First-principles data

Compound; Symmetry; Case; Theory; Remark; Isotropic ⁶⁹Ga hyperfine coupling a [MHz]; Axial ⁶⁹Ga hyperfine coupling b (A∥ = a + 2b) [MHz]
wurtzite GaN; P63mc; Ni on Ga's site, charge -1, spin 1, about C1 symmetry, nucleus: Ga with 4 N at 1.91 to 1.96 Å, 3.13 Å from the atom with the most spin; DD-PBE0 on HSE06 geometries; the isotropic part lacks core polarization; 10.5; 0.97